Simulation summary

## LiAg2 (Fd-3m), biaxially strained by -1% in the (001) plane
AM05 results
density of states within about 0.2 eV of the Fermi level: 0.313 states/eV per atom

## CaZrPb2Si2 (Imm2)
GGA-PBE results
density of states within about 0.2 eV of the Fermi level: 0.592 states/eV per atom

## vanadium dihydride (Fm-3m), same cell size and shape as TiH2
LDA results
density of states within about 0.2 eV of the Fermi level: 0.558 states/eV per atom
mean Fermi velocity: 3.069 10⁵ m/s
largest spin moment on one atom: 0.000 μB

## Ni2GeSi (Pmm2), +2.4% axial strain along [100] at fixed cross-section
LDA results
density of states within about 0.2 eV of the Fermi level: 0.298 states/eV per atom
mean Fermi velocity: 5.864 10⁵ m/s
energy relative to the unstrained cell: 4.610 meV/atom
uniaxial stress, positive in tension: 5.194 GPa

## Pt2Sn3 (P6_3/mmc)
LDA results
density of states within about 0.2 eV of the Fermi level: 0.330 states/eV per atom

## RhCuAl2 (Fm-3m), shear strain of +3.38% between the [001] and [110] directions
GGA-PBE results
density of states within about 0.2 eV of the Fermi level: 0.361 states/eV per atom
mean Fermi velocity: 8.336 10⁵ m/s
energy relative to the unstrained cell: 4.267 meV/atom

## RbNbF3 (Pm-3m), at p = 12 GPa
vdW-DF-cx results
density of states within about 0.2 eV of the Fermi level: 0.955 states/eV per atom

## HfNbTi2Si4 (Pmmm), biaxially strained by +0.8% in the (100) plane
GGA-PBEsol results
density of states within about 0.2 eV of the Fermi level: 0.573 states/eV per atom
energy relative to the unstrained cell: 1.162 meV/atom
mean in-plane stress, positive in tension: 1.659 GPa

## bismuth monotelluride (R-3m), biaxially strained by +0.75% in the (0001) plane
GGA-PBE results
density of states within about 0.2 eV of the Fermi level: 0.625 states/eV per atom

## Pb3C2Ge (Imm2)
rev-vdW-DF2 results
density of states within about 0.2 eV of the Fermi level: 0.165 states/eV per atom

## Ca2N (R-3m)
revPBE results
density of states within about 0.2 eV of the Fermi level: 0.295 states/eV per atom
mean Fermi velocity: 4.704 10⁵ m/s

## Hf2Zr3Pb (P-6m2)
LDA results
density of states within about 0.2 eV of the Fermi level: 0.774 states/eV per atom